[PBEsol] Mg2Cd3HgTe6 [P3m1]: calculated widest gap in the density of states around EF = 0.507 eV, calculated HOMO-LUMO energy gap ΔEHL = 0.507 eV